Simulation summary

## cubic perovskite CaTiO3, at 3 GPa
PBEsol results
mean electron mass: 0.53 electron masses